Computed values

SnSi2O6 (C2) / GGA-PBEsol (remark: doubtful: it includes the strain energy of another functional's geometry) / ΔE_mix vs. P3121 SiO₂ and P3121 SnO₂: 10.86 meV atom⁻¹